S on Ge's site next to a vacancy of Ge in diamond-cubic Ge in Fd-3m (at the measured lattice, charge -2, atom: Ge with 1 S at 2.41 Å and 3 Ge at 2.45 to 2.48 Å, 2.4 Å from the defect) was studied in r2SCAN meta-GGA, where its Bader charge of Ge (ground state) equals 0.24 e and its change in the Bader charge of Ge (from the perfect crystal) equals 0.24 e.